According to DFT (r2SCAN), the (001) surface plane of orthorhombic La5Sc in Cmcm (remark: on the La2Sc side of (001), next to La and Sc) has an energy of CH4's fragments side by side in r2SCAN of -1.26 eV. According to DFT (r2SCAN), the (211) surface plane of cubic O8Sr6Zr in Fm-3m (remark: on (211), C next to Sr, H to O) has an energy of CH4's fragments side by side in r2SCAN of -0.51 eV. At the DFT (r2SCAN) level, the (110) surface plane of cubic Cd4In4IrLi3Pd4 in Fm-3m (remark: on the LiIrPd2Cd2In2 side of (110), next to Ir) shows an energy of CH4's fragments side by side in r2SCAN of -0.07 eV. According to DFT (r2SCAN), the (010) surface of Co2NiIr in Cmcm (remark: on (010), C next to Co, H to Ir) has an energy of CH4's fragments side by side in r2SCAN of -0.19 eV. According to DFT (r2SCAN), the (0001) surface plane of hexagonal Ge3Hf2Sc3 in P6_3/mcm (remark: on the Hf side of (0001), C next to Hf, H to Hf and Sc) has an energy of CH4's fragments side by side in r2SCAN of -1.46 eV. According to DFT (r2SCAN), the (001) surface of TaNbIr in Cmmm (remark: on the Nb6Ir5 side of (001), C next to Nb, H to Nb and Ta) has an energy of CH4's fragments side by side in r2SCAN of -1.41 eV. At the DFT (r2SCAN) level, the (101) surface of YbNiGe in Pnma (remark: on (101), nearest to Ni and Yb) shows an energy of CH4's fragments side by side in r2SCAN of 0.28 eV. According to DFT (r2SCAN), the (100) surface plane of orthorhombic SbSn2Y3Zr2 in Cmcm (remark: on the Y side of (100), next to Y and Zr) has an energy of CH4's fragments side by side in r2SCAN of -0.90 eV. According to DFT (r2SCAN), the (001) surface plane of monoclinic LiMgNb6O11Sc in P2_1/m (remark: on (001), C next to Sc, H to O) has an energy of CH4's fragments side by side in r2SCAN of -0.95 eV. At the DFT (r2SCAN) level, the (110) surface plane of cubic Pd16Se7 in I-43m (remark: on the Pd side of (110), nearest to Pd) shows an energy of CH4's fragments side by side in r2SCAN of 0.67 eV. According to DFT (r2SCAN), the (30-34) surface plane of hexagonal As6Ca6Cu5Ni in P-62m (remark: on (30−34), next to Ca and Ni) has an energy of CH4's fragments side by side in r2SCAN of -0.14 eV. At the DFT (r2SCAN) level, the (010) surface plane of perovskite O3TiY (remark: on (010), C next to Ti and Y, H to O) shows an energy of CH4's fragments side by side in r2SCAN of 0.26 eV.